A Cᵢ center in zinc-blende gallium(III) antimonide (chemical potentials referenced to the elemental phases) was studied in HSE06 (remark: an unsure finite-size correction; a lower state may be missing; not checked against measurements), where its formation energy with Fermi level in mid gap equals 4.77 eV, its most stable charge with Fermi level in mid gap equals 0.00 e, its formation energy with Fermi level at valence band top (charge +1) equals 4.63 eV and its formation energy with Fermi level at valence band top (charge 0) equals 4.77 eV. Within rev-vdW-DF2 with HSE06 band edges, a S_Si center in FeSi-type ruthenium monosilicide in P2₁3, cubic (chemical potentials referenced to the elemental phases) (remark: an unsure finite-size correction; not checked against measurements) is found to have a formation energy with Fermi level in mid gap of 1.79 eV and a most stable charge with Fermi level in mid gap of 2 e. Within HSE06, interstitial Li in 4H-SiC in P63mc (with the pure elements as reservoirs) (remark: a lower state may be missing; not checked against measurements) is found to have a formation energy with Fermi level in mid gap of 1.23 eV, a most stable charge with Fermi level in mid gap of 1 e and a formation energy with Fermi level at valence band top (charge +1) of -0.34 eV. Within HSE06, a Mg_Zr center in triclinic ordered Hf₀.₅Zr₀.₅O₂ in P-1, triclinic (ordered alloy, chemical potentials referenced to the elemental phases) (remark: a hybrid suits this metal reservoir poorly; not checked against measurements) is found to have a formation energy with Fermi level in mid gap of 4.72 eV, a most stable charge with Fermi level in mid gap of -2 e, a formation energy with Fermi level at valence band top (charge +2) of 6.24 eV, a formation energy with Fermi level at valence band top (charge +1) of 6.50 eV, a formation energy with Fermi level at valence band top (charge 0) of 7.43 eV and a formation energy with Fermi level at valence band top (charge -2) of 10.17 eV. Within r²SCAN with HSE06 band edges, Pb on Ge's site in zinc-blende GeSi in F-43m (with the pure elements as reservoirs) (remark: not checked against measurements) is found to have a formation energy with Fermi level in mid gap of 1.28 eV and a most stable charge with Fermi level in mid gap of 0.00 e. Sc on Mo's site in 2H-MoS2 in P63/mmc (with the pure elements as reservoirs) was studied in rev-vdW-DF2 with HSE06 band edges (remark: not checked against measurements), where its formation energy with Fermi level in mid gap equals -0.35 eV and its most stable charge with Fermi level in mid gap equals -1 e. An Er_Y center in cubic yttrium(III) oxide in Ia-3, cubic (24d Wyckoff site, 6-fold oxygen coordination, average distance 2.28 Å, chemical potentials equal to those of the pure elements) was studied in r²SCAN with HSE06 band edges (remark: the guest's 4f shell is frozen; not checked against measurements), where its formation energy with Fermi level in mid gap equals 0.11 eV and its most stable charge with Fermi level in mid gap equals 0.00 e. Within r²SCAN with HSE06 band edges, a Zr_Ga center in monoclinic gallia (Wyckoff letter i, multiplicity 4, first shell of 6 O, mean neighbour distance 2.00 Å, atoms exchanged with the pure elements) (remark: not checked against measurements) is found to have a formation energy with Fermi level in mid gap of -4.80 eV and a most stable charge with Fermi level in mid gap of 1 e. Within r²SCAN with HSE06 band edges, a Mo_Al center in CuAu-ordered Ga₀.₅Al₀.₅As in P-4m2, tetragonal (ordered alloy, chemical potentials referenced to the elemental phases) (remark: not checked against measurements) is found to have a formation energy with Fermi level in mid gap of 2.99 eV and a most stable charge with Fermi level in mid gap of 1 e. Within r²SCAN with HSE06 band edges, a C_O center in tetragonal hafnium dioxide (chemical potentials referenced to the elemental phases) (remark: an unsure finite-size correction; not checked against measurements) is found to have a formation energy with Fermi level in mid gap of 7.34 eV and a most stable charge with Fermi level in mid gap of 6 e. Within r²SCAN with HSE06 band edges, interstitial As in rhombohedral BaTiO3 in R3m (in the growth that favours it most, with chemical potentials relative to the elements of 0 eV for As) (remark: a lower state may be missing; not checked against measurements) is found to have a formation energy with Fermi level in mid gap of 4.11 eV. A B_Ta center in B-tantalum(V) oxide (chemical potentials referenced to the elemental phases) was studied in HSE06 (remark: a hybrid suits this metal reservoir poorly; not checked against measurements), where its formation energy with Fermi level in mid gap equals 5.19 eV, its most stable charge with Fermi level in mid gap equals -2 e and its formation energy with Fermi level at valence band top (charge -2) equals 9.95 eV. Within HSE06, a P_C center in monoclinic tetraboron carbide in Cm, monoclinic (Wyckoff 2a site with 6 B neighbours, mean distance 1.74 Å, chemical potentials set to the elemental phases) (remark: not checked against measurements) is found to have a formation energy with Fermi level in mid gap of 1.23 eV, a most stable charge with Fermi level in mid gap of 1 e, a formation energy with Fermi level at valence band top (charge +1) of -0.67 eV and a formation energy with Fermi level at valence band top (charge -1) of 5.30 eV. Zn incorporated on the B sublattice in Al$_{7}$BN$_{8}$ in Cm (ordered alloy, elemental reference states for all atomic chemical potentials) was studied in HSE06 (remark: not checked against measurements), where its formation energy with Fermi level in mid gap equals 0.08 eV, its most stable charge with Fermi level in mid gap equals -1 e, its formation energy with Fermi level at valence band top (charge 0) equals 2.05 eV and its formation energy with Fermi level at valence band top (charge -1) equals 2.61 eV. Within rev-vdW-DF2 with HSE06 band edges, an As_Al center in Y₃Al₅O₁₂ garnet (Wyckoff 16a site with 6 O neighbours, mean distance 1.92 Å, chemical potentials set to the elemental phases) (remark: not checked against measurements) is found to have a formation energy with Fermi level in mid gap of 6.32 eV and a most stable charge with Fermi level in mid gap of 2 e. Within rev-vdW-DF2 with HSE06 band edges, an As_Ge center in alpha-germanium monotelluride in R3m, rhombohedral (chemical potentials referenced to the elemental phases) (remark: not checked against measurements) is found to have a formation energy with Fermi level in mid gap of 0.70 eV and a most stable charge with Fermi level in mid gap of 1 e.